Simulation summary

Compound & Functional & Remark & Result \\
\hline
C2/m Gd3BiO3(001) covered by Pnma HfSi(001) & r2SCAN+rVV10 & this method failed a lab check: work of separation & work of separation 1.88 J/m² \\
α-Ga2O3(0001) with a NbPt2 overlayer & r2SCAN meta-GGA & - & interface energy 1.65 J/m² \\
crystalline Hf3WC4 electrode on ZrO2, with 7 interfacial O atoms per nm² & r2SCAN with HSE06 band edges & a learned potential made the glass; doubtful & hole barrier 4.135 eV \\
Rh(111) on top of rock salt-type MgO(110) & r2SCAN+rVV10 & - & spacing 2.18 Å \\